formula	symmetry	system	functional	remark	result
the gas-phase reaction SiMe(NMe2)3 + HF → SiMeF(NMe2)2 + HNMe2	-	-	ωB97M(2)//PBE0-D3(BJ)	not checked against measurements; the barrier from the reactants' complex may be much higher	enthalpy of activation at 298 K (one step, relative to separated reactants) 18.4 kJ mol⁻¹
alpha-Al2O3	R-3c	W on Al's site	DD-RSH-CAM	this charge state isn't settled	shortest W–O separation, defect charge +3 1.81 Å; W displacement from the ideal lattice site, charge state +3 0.01 Å; shortest W–O separation, defect charge +2 1.83 Å; W displacement from the ideal lattice site, charge state +2 0.04 Å; shortest W–O separation, defect charge +1 1.96 Å; W displacement from the ideal lattice site, charge state +1 0.01 Å
amorphous Si₃N₄ surface with 4.3 NH₂ nm⁻² and 4.3 NH nm⁻²	-	reaction [CH2O3S]H* + RuO4 → [CH2O3S]ORuO2(OH)* at a full inhibitor layer of methanesulfonic acid (bound by MeSO3H + NH2* → CH3SO3* + NH3; 3.4 per nm²), less one molecule per cell,, 1.16 nm² cell	r2SCAN+rVV10	an unconfirmed saddle; one patch of a glass that a learned potential made; the slab has a lower form	Bader charge on the reacting C atom in the transition state -0.22 e; Bader charge on the reacting H atom in the transition state 0.47 e
borophosphosilicate glass with a 3:2:14 molar ratio of boron to phosphorus to silicon (model composition Si₂₈B₆P₄O₇₅)	-	one Ar atom	r2SCAN on r2SCAN+rVV10 geometries	not checked against measurements; the glass is a bond-switching model	median permeation activation energy E_P (5 cells, maximum along the most favorable pathway through the glass, measured from the free gas) 1.22 eV; median migration energy E_m of 5 model cells (deepest site to the peak of the lowest-barrier path across the glass) 1.19 eV
an isolated pair of neutral V and Pt atoms	-	lowest electronic state found, head-on collision, by centre-of-mass energy	scalar-relativistic LDA	not checked against measurements	closest-approach distance at 300 eV 0.853 Å; closest-approach distance at 1000 eV 0.639 Å; closest-approach distance at 3000 eV 0.4583 Å
Pd adatom on free-standing monolayer 2H-WSe₂	-	-	HSE06	such sites, shapes and spins missed their lab check	Pd atom height h relative to the outer atomic plane of the sheet at charge 0 1.40 Å; Bader (QTAIM) charge of the Pd atom, q = 0 0.00 e
gas-phase ion-pair formation e⁻ + Zr(OtBu)2 → Zr(OtBu)⁺ + OtBu⁻ + e⁻	-	-	ωB97M-V//ωB97X-D3(BJ)	not checked against measurements; spin-contaminated	thermochemical threshold E_th(0 K) 9.09 eV
cubic ZnS	-	point defect Va_Zn, in its lowest form at each charge	DD-r2SCAN	not checked against measurements	relaxation volume at charge -2, Fermi level at the top of the valence band -8.1 Å³; charge-state -2 relaxation volume, Fermi level pinned to the conduction band edge -27.9 Å³; rate of change of the formation energy with equibiaxial tensile strain in (001), charge -2, Fermi level at the top of the valence band 33 meV/%; strain sensitivity of the charged-state formation energy at the VBM, q = -2, uniaxial tensile stress along [110], signed per unit tensile strain 17 meV/%
amorphous In-Ga-Zn-O (In:Ga:Zn = 5:1:3)	-	O atom (bonded to 2 In and 1 Ga; 3.22 Å from the defect) at an O vacancy (charge +2; the missing O was bonded to 3 In and 1 Zn; nearest metals In at 2.3 Å, In at 2.7 Å, Zn at 2.7 Å, In at 2.8 Å and In at 3.4 Å)	LAK on r2SCAN geometries	such values missed their lab check; a learned potential made the glass; includes a lasting rearrangement of the glass	¹⁷O quadrupole coupling constant (C_Q) 4.55 MHz
substitutional magnesium on an tungsten site in a-W₂C	-	mean over sites	r²SCAN	not checked against measurements; a learned potential made the glass	substitution energy relative to bulk Mg and bulk W 0.11 eV
conversion of adsorbed CHC(O)CHC(C)O and adsorbed oxygen into adsorbed CC(O)CHC(C)O and adsorbed OH on Mo(111)	-	-	RPBE//rev-vdW-DF2	-	ΔE‡ from the separately adsorbed reactants 1.08 eV
w-Zn₀.₆₇Mg₀.₃₃O:Sr with Sr at 8.33% of cation sites	-	stress-free, one quasi-random Zn28Mg16Sr4O48 cell, single domain	r2SCAN+rVV10	this method missed its lab check	d33 19.9 pm/V; d31 -8.7 pm/V; d15 -13.4 pm/V; effective piezoelectric coefficient d33,f of a clamped film along c 9.40 pm/V
gas-phase reaction GaHBr2 → GaHBr + Br	-	-	ωB97M(2)//PBE0-D3(BJ)	not checked against measurements	enthalpy of bond dissociation at 298 K 365.6 kJ mol⁻¹
aqueous [Ru(NH3)5(H2O)]²⁺	-	octahedral, singlet	ωB97M-V/SMD//B3LYP-D4 with no outer waters	-	IAO charge on Ru 0.74 e; average IAO charge per NH3 ligand 0.22 e; sum of IAO atomic charges over the coordinated water molecule 0.14 e; charge of the most positive hydrogen atom in the intrinsic atomic orbital basis 0.427 e
trisilylamine adsorbed on bare α-quartz SiO2(0001), closed by siloxane bridges	-	coverage 0.70 per nm², intact	ωB97M-V//r2SCAN+rVV10	not checked against measurements	adsorption energy, negative when adsorption is favourable -0.51 eV
hydrogenated silicon-rich silicon nitride (SRN, a-SiN:H, H atomic fraction 13%) represented by Si₅₂N₅₆H₁₆	-	reaction Si-Si + HF → Si-F + H-Si of one molecule with one Si-Si bond, at one 2.33 Å bond picked as typical, with the attacked Si bonded to 3 N and 1 Si, and the leaving Si to 2 N and 2 Si at angles of 102°, 111° and 134° to the bond, in the product	r2SCAN+rVV10	the glass is a bond-switching model	internuclear distance r(Si–Si), attacked atom to leaving atom 3.07 Å; distance between the attacked Si and the F of the molecule 1.64 Å; r(F_mol···H_transferred) 2.32 Å; distance of the transferred hydrogen atom from the leaving silicon atom 1.46 Å